MgCrGaS4 (Imma), neutral Ga-on-Cr antisite, 28-atom cell by HSE06 => computed widest DOS gap near the Fermi level E_F 2.058 eV, computed gap between the highest occupied and lowest unoccupied levels 2.058 eV, total spin moment m_s of the cell 9 μ_B, maximum atom-resolved spin moment 2.973 μ_B
Ga2SSe2 (Imm2), neutral Se-on-S antisite, 45-atom cell by evGW0@PBEsol => computed widest DOS gap near the Fermi level E_F 2.341 eV, computed gap between the highest occupied and lowest unoccupied levels 2.341 eV
lanthanum nickel titanium oxide (La₂NiTiO₆) (R3̄), neutral missing O atom (V_O), 30-atom cell by HSE06 (remark: not the ground state) => computed widest DOS gap near the Fermi level E_F 1.464 eV, computed gap between the highest occupied and lowest unoccupied levels 1.227 eV, total spin moment m_s of the cell 6 μ_B, maximum atom-resolved spin moment 1.732 μ_B
TiGeO4 (P21212), neutral O vacancy (next to 1 Ge and 2 Ti), 24-atom cell by mBJ => computed widest DOS gap near the Fermi level E_F 2.207 eV, computed gap between the highest occupied and lowest unoccupied levels 2.207 eV
geikielite (TiMgO₃) by TASK => computed widest DOS gap near the Fermi level E_F 4.580 eV, computed gap between the highest occupied and lowest unoccupied levels 4.580 eV [measured: band gap = 3.7 eV (geikielite)]
indium gallium phosphide (In₂Ga₃P₅) (I4̄m2), neutral missing In atom (V_In), 30-atom cell by GGA-PBEsol => computed widest DOS gap near the Fermi level E_F 0.861 eV, computed gap between the highest occupied and lowest unoccupied levels 0.000 eV [measured: Ga0.6In0.4P (alloy, F-43m): optical gap = 1.85 eV (approximate, 3.5-4 nm film made by ion implantation on GaP(111), optical absorption)]
NaScPb2O6 (R3), In substituting for Pb (site 1 of 2), 1 in 6 by HSE06 => computed widest DOS gap near the Fermi level E_F 1.027 eV, computed gap between the highest occupied and lowest unoccupied levels 0.448 eV, total spin moment m_s of the cell 1 μ_B, maximum atom-resolved spin moment 0.300 μ_B
cadmium zinc oxide (CdZnO₂) (Cmmm), Sb-for-Cd substitution (Sb_Cd), 1 in 8 by HSE06 => computed widest DOS gap near the Fermi level E_F 1.983 eV, computed gap between the highest occupied and lowest unoccupied levels 0.000 eV
magnesium cadmium zinc oxide (Mg₃Cd₃Zn₂O₈) (C2/m), neutral Cd on the Zn site (Cd_Zn), 32-atom cell by HISS => computed widest DOS gap near the Fermi level E_F 3.559 eV, computed gap between the highest occupied and lowest unoccupied levels 3.559 eV
orthorhombic perovskite ZnGeO₃ by B1WC => computed widest DOS gap near the Fermi level E_F 3.652 eV, computed gap between the highest occupied and lowest unoccupied levels 3.652 eV
Ca2LaNbO6 (Pc), Cl substituting for O (site 6 of 6), 1 in 24 by DD-RSH-CAM => computed widest DOS gap near the Fermi level E_F 3.698 eV, computed gap between the highest occupied and lowest unoccupied levels 2.804 eV, total spin moment m_s of the cell 1 μ_B, maximum atom-resolved spin moment 0.529 μ_B
HfGe₂SiO₈ (C2/m), neutral missing Ge atom (V_Ge), 24-atom cell by HSE06 => computed widest DOS gap near the Fermi level E_F 2.163 eV, computed gap between the highest occupied and lowest unoccupied levels 1.920 eV, total spin moment m_s of the cell 4 μ_B, maximum atom-resolved spin moment 0.791 μ_B
MgInAlO4 (Cm), Si substituting for Al (4-fold site), 1 in 4 by mBJ => computed widest DOS gap near the Fermi level E_F 1.856 eV, computed gap between the highest occupied and lowest unoccupied levels 0.796 eV
chalcopyrite AlCuTe₂ by r2SCAN+D3(BJ) => computed widest DOS gap near the Fermi level E_F 1.665 eV, computed gap between the highest occupied and lowest unoccupied levels 1.665 eV [measured: band gap = 2.06 eV (chalcopyrite, 300 K)]
Ga₂S₂Te (I4₁md), Au-for-Ga substitution (Au_Ga), 1 in 12 by RS-DDH => computed widest DOS gap near the Fermi level E_F 2.324 eV, computed gap between the highest occupied and lowest unoccupied levels 0.614 eV
Zr₂Hf₂S₇Se (P3m1), neutral missing S atom (V_S) (site 6 of 7), 48-atom cell by DD-r2SCANH (remark: doubtful: the moment doesn't fit the electron count, so bands are partly filled on this k-mesh) => computed widest DOS gap near the Fermi level E_F 0.516 eV, computed gap between the highest occupied and lowest unoccupied levels 0.000 eV, total spin moment m_s of the cell 1.5 μ_B, maximum atom-resolved spin moment 0.193 μ_B
rubidium sodium scandium bromide (Rb₂NaScBr₆) (I4/m) by GGA-PBEsol => computed widest DOS gap near the Fermi level E_F 3.269 eV, computed gap between the highest occupied and lowest unoccupied levels 3.269 eV
chalcopyrite ZnGeP₂ (I4̄2d), Co-for-Zn substitution (Co_Zn), 1 in 8 by r2SCAN+rVV10 => computed widest DOS gap near the Fermi level E_F 0.425 eV, computed gap between the highest occupied and lowest unoccupied levels 0.425 eV [measured: undoped ZnGeP2 (chalcopyrite, I-42d): band gap = 2.2 eV (298 K)]
Sn₈Sc₈Mg₈PN₂₃ (P1) by HSE06 => computed widest DOS gap near the Fermi level E_F 2.925 eV, computed gap between the highest occupied and lowest unoccupied levels 2.925 eV
magnesium cadmium zinc selenide (Mg₂CdZnSe₄) (I4̄2m), As-for-Se substitution (As_Se), 1 in 16 by GGA-PBEsol (remark: doubtful) => computed widest DOS gap near the Fermi level E_F 1.198 eV
strontium lead tin telluride (SrPb₂SnTe₄) (P4/mmm), neutral missing Sr atom (V_Sr), 32-atom cell by HSE06 => computed widest DOS gap near the Fermi level E_F 0.820 eV, computed gap between the highest occupied and lowest unoccupied levels 0.000 eV
MgAl2O4 spinel (Fd-3m), Pb substituting for Mg, 1 in 8 by HSE06 => computed widest DOS gap near the Fermi level E_F 4.282 eV, computed gap between the highest occupied and lowest unoccupied levels 4.282 eV
sodium calcium iridium hydride (NaCaIrH₆) (F4̄3m) by DD-PBE0 => computed widest DOS gap near the Fermi level E_F 5.738 eV, computed gap between the highest occupied and lowest unoccupied levels 5.738 eV
CsTaP2O8 (C2/m) by HSE06 => computed widest DOS gap near the Fermi level E_F 5.114 eV, computed gap between the highest occupied and lowest unoccupied levels 5.114 eV